DFT results

Calculations on Sc on Sn's site in rutile SnO2 [P42/mnm] (charge 0, spin 1/2, about Cs symmetry, nucleus: Sc with 6 O at 2.02 to 2.26 Å, part of the defect, 2.26 Å from the atom with the most spin) with HSE06 (remark: transition-metal guests' couplings missed their lab check) yield a smallest-magnitude principal value of the ⁴⁵Sc hyperfine tensor of -10.1 MHz, a scandium-45 principal hyperfine parameter of second-largest magnitude of -10.7 MHz, a principal ⁴⁵Sc hyperfine coupling constant (largest in magnitude) of -11.1 MHz and a core contribution to the ⁴⁵Sc Fermi contact term of 1.15 MHz.